| formula | space group | method | remark | result |
|---|---|---|---|---|
| tetragonal LaMn2GeP | No. 107 | DFT-r2SCAN | - | electric field gradient V_zz at P 4.49 ×10²¹ V/m²; phosphorus electric field gradient (EFG) asymmetry parameter 0.00 |
| monoclinic Mg2PdAu8 intermetallic | No. 12 | DFT-r2SCAN | - | perceptual lightness L* 84; CIELAB a* 2; color parameter b* 15; CIELAB chroma 15 |
| tetragonal Cs2TlCa2F7 (cesium thallium calcium fluoride) | No. 139 | r2SCAN + spin-orbit coupling | - | spin-splitting energy ΔE (VB) 0.00 meV; k-linear spin-splitting coefficient of the valence band 0.00 eV Å; spin splitting Δ_CB 0.00 meV; linear spin-splitting coefficient of the conduction band 0.00 eV Å |
| monoclinic La4Sb2AsN2 | No. 12 | r2SCAN+rVV10 | - | plasma energy 1.79 eV; √⟨v_F²⟩ 3.29 ×10⁵ m/s; product of resistivity and mean free path 61.2 ×10⁻¹⁶ Ω m²; lowest free-carrier plasma energy 0.69 eV; ω_p,max 2.69 eV; ρλ product along the best axis 36.4 ×10⁻¹⁶ Ω m² |
| monoclinic Ca2ZrMoO6 (calcium zirconium molybdenum oxide) | No. 14 | r2SCAN+U | - | shear modulus G 87.8 GPa; E 225 GPa; Poisson's ratio ν 0.28; density 4.84 g cm⁻³; K 170 GPa; universal anisotropy 0.27 |
| orthorhombic Hf2TiNi4Ge4 (hafnium titanium nickel germanide) | No. 71 | DFT-r2SCAN | - | absorption cross section per particle volume (C_abs/V) for a small sphere immersed in water, 400 to 700 nm 14 μm²/μm³; absorption cross section per particle volume (C_abs/V) for a small sphere immersed in water, 700 to 1350 nm 4.7 μm²/μm³ |
| tetragonal CaCu2Sb2 (calcium copper antimonide) | No. 129 | DFT-r2SCAN | - | average Bader volume of Ca 15.1 Å^3; average Bader volume of Cu 16.7 Å^3; average Bader volume of Sb 29.6 Å^3 |
| tetragonal K6Co2O5 (potassium cobalt oxide) | No. 136 | DFT-r2SCAN | - | mean atomic spin moment of cobalt including its induced spin density 2.89 μB |
| tetragonal Nb3Ru intermetallic | No. 123 | DFT-r2SCAN | metallic, and in good metals electrons carry most of the heat | κ_el at 300 K from the Wiedemann–Franz relation 85 W/m·K; bulk modulus divided by modulus of rigidity 2.56; longitudinal elastic wave velocity (v_l) 5.89 km/s; shear wave velocity 2.99 km/s; v_m 3.35 km/s; Debye characteristic temperature 390 K; κ_min 1.0 W/m·K |
| tetragonal VWSn intermetallic | No. 139 | DFT-r2SCAN | - | DOS at E_F with SOC 0.54 per eV per atom |
| Ti2Si | P-62m | DFT-r2SCAN | metallic, and in good metals electrons carry most of the heat | κ_el at 300 K from the Wiedemann–Franz relation 26 W/m·K; bulk modulus divided by modulus of rigidity 1.66; longitudinal elastic wave velocity (v_l) 7.79 km/s; shear wave velocity 4.50 km/s; v_m 5.00 km/s; Debye characteristic temperature 595 K; κ_min 1.5 W/m·K |
| monoclinic Ce2VO2Se2 | No. 12 | DFT-r2SCAN | - | V/N 19.5 Å^3/atom |